DFT results

* 2×1-reconstructed (100) face of silicon with each row consisting of identically oriented OH–Si–Si–H dimers, band of the O-H stretch of OH bonded to Si (one mode per cell) at the reacting site before the step O-H* + SiMe3(NMe2) → O-SiMe3* + HNMe2, simulation cell of 1.2 nm²: r²SCAN+rVV10 harmonic wavenumber 3785 cm-1, anharmonic wavenumber (Morse estimate) 3596 cm-1, harmonic wavenumber with D in place of H 2756 cm-1